Computed values

Cu₃TaS₃Se in #160, in the unit cell of Cu₃VS₃Se | r2SCAN | computed band-gap energy 1.95 eV
La6Sb2BiAs3 in C2 | r2SCAN | computed band-gap energy 0.00 eV